{"compound": "supported Bi_3 cluster on bare TiC(100)", "system": "lowest-energy non-flat-lying structure", "method": "r²SCAN+rVV10", "min. d(Bi–Bi), intracluster [Å]": 2.88, "shortest adsorbate–C(surface) distance [Å]": 2.30, "cluster charge by Bader (QTAIM) partitioning [e]": 0.22, "sum of the Hirshfeld spin moments of the cluster atoms [μB]": 0.0, "adhesion energy relative to the free cluster frozen in its supported geometry (positive = bound) [eV]": 3.73}
{"compound": "one Re atom on suspended single-layer 1T-HfSe2 with a closest-spaced pair of V_Se, one per face", "system": "at its adsorption site", "method": "r²SCAN+rVV10", "remark": "this method missed its lab check", "atom-to-midplane distance of the sheet [Å]": 1.39}
{"compound": "monoclinic HfO2", "space_group": "P21/c", "system": "Ca on Hf's site next to Ti on Hf's site, in its lowest form at each charge", "method": "DD-r²SCAN", "remark": "the pair may not be bound; the supercell may bias an open shell's anisotropy; not checked against measurements", "formation energy shift per percent of tensile biaxial (001) strain, q = -3, at E_F = E_V [meV/%]": -216, "first derivative of the defect formation energy with respect to tensile strain, [100] uniaxial stress, q = -3, Fermi level pinned at the top of the valence band [meV/%]": -179}
{"compound": "low-density non-crystalline InGaZnO4 (mass density 5.53 g/cm³)", "system": "Zn atom (neighbours O at 1.92, 1.92 and 2.06 Å; H at 1.72 Å; nearest metal In at 2.80 Å; 1.72 Å from the defect) at an O vacancy with one H 2.2 Å away (charge -1; as H on metal; the missing O was bonded to 2 In and 1 Ga; the metals nearest to the vacant site are In at 1.4 Å, In at 1.9 Å, Ga at 2.9 Å, Zn at 3.0 Å and Ga at 3.1 Å)", "method": "HSE06 on r²SCAN geometries", "remark": "such values missed their lab check; a learned potential made the glass; it may ionize in a larger cell; metals trap two of the electrons, and in HSE06 such forms are almost never as stable as charge +1", "⁶⁷Zn quadrupolar coupling constant C_Q [MHz]": -29.3, "asymmetry parameter η of the electric field gradient tensor": 0.57}
{"compound": "low-cristobalite SiO2(101) carrying 4.9 single (Q³) SiOH groups per 100 Å²", "system": "reaction Si-O-H* + InMe3 → Si-O-InMe2* + CH4 (next cycle's ligand exchange; following O-H* + SiCl4 → O-SiCl3* + HCl and then O-SiCl3* + H2O → O-SiCl2(OH)* + HCl and then O-SiCl2(OH)* + H2O → O-SiCl(OH)2* + HCl and then O-SiCl(OH)2* + H2O → O-Si(OH)3* + HCl; the grafted Si is bonded to one O of the surface), in-plane supercell area of 1.63 nm²", "method": "r²SCAN+rVV10", "remark": "charges from the smooth valence density", "effective Bader charge at the TS geometry of the O atom taking part in the reaction [e]": -1.49, "effective Bader charge at the TS geometry of the H atom taking part in the reaction [e]": 0.54, "effective Bader charge at the TS geometry of the In atom taking part in the reaction [e]": 1.34, "effective Bader charge at the TS geometry of the C atom taking part in the reaction [e]": -0.45}
{"compound": "GaF3(01-12) (5-fold-coordinated site)", "system": "ligand transfer F* + AlH(CH3)2 → H* + AlF(CH3)2, which hands H to a top Ga atom (originally bonded to 5 F), surface area of 2.01 nm² per cell", "method": "rev-vdW-DF2//r²SCAN+rVV10", "remark": "not checked against measurements", "energy of adsorption before the reaction step (negative if bound) [eV]": -2.57, "net reaction energy including product desorption, relative to the separated reactants [eV]": -0.81, "energy of the adsorbed products relative to the separated reactants, before desorption [eV]": -2.87, "E_des of the gaseous product [eV]": 2.05}
{"compound": "(11-20) face of 4H-SiC, initially bare, after uptake of 14.9 S per square nanometre", "system": "surface area of 1.07 nm² per cell", "method": "r²SCAN+rVV10", "remark": "a rebuilt layer, which a real surface needn't reach", "back bonds broken per computational cell": 15}
{"compound": "C2H6 on fluorinated anatase TiO2(101) (5.2 terminal and 5.2 bridging F per nm²)", "system": "0.86 intact molecules per nm²", "method": "r²SCAN+rVV10", "sum of the net atomic Bader charges over the adsorbate [e]": 0.02, "vacuum level shift ΔE_vac due to adsorption [eV]": -0.06}
{"compound": "clean Ir(111)", "system": "I atom (bonded to H, and to Ir of the surface) of intact adsorbed HI, 0.98 nm⁻² coverage", "method": "r²SCAN ΔSCF on r²SCAN+rVV10 geometries", "remark": "not checked against measurements; at best metastable, as a reacted form is lower", "I 3d5/2 binding energy shift relative to I bonded to H in gas-phase HI (work function of the adsorbate-free surface added) [eV]": -1.23, "I 3d5/2 BE shift, initial-state part (adsorbate-free surface WF added, reference: I bonded to H in gas-phase HI) [eV]": 2.24, "I 3d5/2 BE shift due to final-state effects, referenced to I bound to H in HI vapor (WF of the adsorbate-free surface added to the BE) [eV]": -3.47}
{"compound": "otherwise hydrogen-covered silicon (110) face", "system": "band of the Si-H stretch of SiH bonded to Ge and two Si (one mode per cell) at the reacting site after the step Br* + H* → HBr(g) (at two bonded surface atoms (Ge-Br and Ge-H)), in-plane cell area of 1.3 nm²", "method": "GGA-PBEsol", "remark": "the product may have lower forms", "average length of the stretching bonds [Å]": 1.513}
{"compound": "elementary step Si2Cl6* → SiCl2SiCl3* + Cl* on the F-precovered (5.1 per nm²) Si-terminated IrSi(011) surface, axes b < a < c", "system": "in-plane cell area 1.57 nm²", "method": "r²SCAN+rVV10//rev-vdW-DF2", "remark": "the same calculation in rev-vdW-DF2 missed its lab check on clean surfaces' barriers; the saddle has no imaginary mode on a rigid slab", "forward barrier E_a,fwd, referenced to the adsorbed reactant [eV]": 1.48, "transition-state energy relative to the gas-phase reactant [eV]": 0.80}
{"compound": "the reaction TiCpCl3* → TiCpCl2* + Cl* on Al-terminated γ-TiAl(110) precovered with 7.3 CH3 per nm²", "system": "1.37 nm² cell", "method": "harmonic transition-state theory on rev-vdW-DF2", "remark": "this method missed its lab check on clean surfaces' barriers; the surface itself rearranges; the layer rearranges into a lower form than its reference; counts from the reactant's rearranged layer; may be too fast, as any rise to the separated fragments isn't counted", "log10 of the forward rate constant in s⁻¹ at 200 °C": -0.3, "log10 of the forward rate constant in s⁻¹ at 300 °C": 1.8, "log10 of the forward rate constant in s⁻¹ at 400 °C": 3.3}
{"compound": "initially bare MgO(100) after substitution of 5.7 O/nm² by S", "system": "surface area of 1.41 nm² per cell", "method": "r²SCAN+rVV10", "remark": "a rebuilt layer, which a real surface needn't reach", "avg. Bader partial charge, added S on 4 Mg [e]": -1.66, "average S–Mg distance for added S with 4 bonded Mg neighbours [Å]": 2.438}
{"compound": "AlN", "system": "pair made of a nitrogen monovacancy and a lithium-on-aluminum substitution, charge 0, spin 1/2, about Cs symmetry, nucleus: N with 4 Al at 1.85 to 1.91 Å, 1.85 Å from the atom with the most spin, mean of 2 alike, the lower in isotropic coupling's size of 2 such", "method": "PBEsol on HSE06 geometries", "¹⁴N isotropic hyperfine coupling constant [MHz]": 4.88, "¹⁴N anisotropic hyperfine constant b (A∥ = a + 2b) [MHz]": 1.43, "quadrupolar coupling constant C_Q for nitrogen-14 [MHz]": 0.45, "spin density integrated over the atom's Voronoi cell [electrons]": 0.028}
{"compound": "gas-phase reaction TaF5(AsH3) → TaF5 + AsH3", "method": "a collision-limit estimate on PBE0-D3(BJ)", "remark": "not checked against measurements", "log10(k∞,max/s⁻¹) at 200 °C": 12.4}
{"compound": "β-Ga2O3", "system": "pair made of a lithium-on-gallium substitution and an iron-on-gallium substitution, lowest-energy configuration for each charge state", "method": "HSE", "remark": "not checked against measurements", "relaxation volume for q = -1, E_F at the VBM [Å^3]": 0.2, "relaxation volume ΔV_rel of the -1 charge state, Fermi energy at the conduction band edge [Å^3]": -7.2}
{"compound": "F impurity in a Σ3 [1-10](112) symmetric tilt boundary of FCC Cu", "system": "Cu-site substitution, solute areal density 1.6 nm⁻²", "method": "LAK + Landauer transport", "remark": "the same calculation in r2SCAN missed its lab check on pure metals' clean boundaries; may not be converged", "solute-induced increase in specific grain boundary resistance [fΩ m²]": 0.158, "areal resistance [fΩ m²]": 0.267, "average electron reflection coefficient [%]": 23.1, "ballistic Landauer conductance per unit area [×10¹⁵ S/m²]": 0.8651}
{"compound": "fluorinated monoclinic ZrO2(-111), with 18.0 F per nm²", "system": "reaction ZrCl3* + F* + SiCl4(g) → ZrCl4* + SiFCl3(g) at a top Zr atom (originally bonded to 6 F; already out on the surface, 6.4 Å from its lattice site), in a rebuilt form of the surface, 1.33 nm² cell", "method": "RPBE//r²SCAN+rVV10", "remark": "not checked against measurements; a state may be metastable; the surface has many rebuilt forms, and lower ones may exist; the surface is metastable, as it has a lower form", "reaction energy for uptake of the ligand [eV]": 0.37}
{"compound": "the reaction SiH(CH3)3* → SiH(CH3)2* + CH3* on Mo(110) precovered with 10.7 Si per nm²", "system": "1.12 nm² cell", "method": "harmonic transition-state theory on r²SCAN+rVV10//rev-vdW-DF2", "remark": "the same calculation in rev-vdW-DF2 missed its lab check on clean surfaces' barriers; may be too fast, as any rise to the separated fragments isn't counted", "log10 of the forward rate constant in s⁻¹ at 200 °C": 0.5, "log10 of the forward rate constant in s⁻¹ at 300 °C": 2.5, "log10 of the forward rate constant in s⁻¹ at 400 °C": 3.9, "reactive sticking coefficient at 300 °C (log10)": -9.3}
{"compound": "m-ZrO2(-111) surface, modified from bare by replacing O with 2 F (0.8 nm⁻²)", "system": "recoil ejection of F from the surface, F sitting 0.18 Å below the top atom, 2-fold coordinated to substrate Zr, one run after a 8.194 eV kick straight out along the normal, lateral cell area 1.33 nm², 0 K", "method": "r²SCAN molecular dynamics", "remark": "the fragment may still share charge with the slab where its flight was stopped", "rise in potential energy 6.01 fs into the simulation [eV]": 0.88, "rise in potential energy 12.57 fs into the simulation [eV]": 2.33, "rise in potential energy 18.66 fs into the simulation [eV]": 3.38, "rise in potential energy 26.87 fs into the simulation [eV]": 4.35, "rise in potential energy 36.12 fs into the simulation [eV]": 5.06, "rise in potential energy 44.61 fs into the simulation [eV]": 5.48}
{"compound": "an O vacancy with added F near the interface of amorphous La2O3 on amorphous SiO2", "system": "0.3 Å into the amorphous SiO2 from interface 1", "method": "HSE", "remark": "one site in one model; the glass itself may hold the carrier; includes a wider rearrangement of the stack; its depth differs with its charge; this method missed its lab check", "thermodynamic charge-state transition energy (+1/-1) measured from the valence band top of amorphous La2O3 [eV]": 3.72}
{"compound": "fluorinated bixbyite Y2O3(111) at a bridging F coverage of 3.1 nm⁻²", "system": "F atom (in C5HF6O2; bonded to C; 1.6 Å above the adsorbate-free surface's top heavy atom; one of 2 alike) of reacted hexafluoroacetylacetone (enol) (split into C5HF6O2 (on Y) and H (on O)), 0.52 nm⁻² coverage", "method": "PBEsol ΔSCF on r²SCAN+rVV10 geometries", "remark": "its lab check passed, but had no case like this; other products may be lower", "F 1s core ionization energy (relative to the vacuum level of the surface with no adsorbate, calibrated using one experimental peak) [eV]": 693.50}
{"compound": "Si2N2O", "space_group": "Cmc21", "system": "vanadium (V, which isn't a vacancy) on Si's site, net spin 1 μB at charge 0 and 2 μB at charge -1", "method": "HSE", "acceptor ionization energy (-/0) [eV]": 3.29, "charge-state transition level (-/0) under the CBM [eV]": 3.31}
{"compound": "ScAl3", "space_group": "No. 221", "system": "L1_2 structure, at 4 GPa hydrostatic pressure, uniaxial tension along [100], other stresses relaxed, stress and strain measured from the pressurized state", "method": "r²SCAN", "remark": "past the first instability in r2SCAN", "bond length d of the most stretched Al–Al pair at a tensile strain of 30% [Å]": 3.259, "bond length d of the most stretched Al–Al pair at a tensile strain of 32.5% [Å]": 3.296, "bond length d of the most stretched Al–Al pair at a tensile strain of 35% [Å]": 3.334}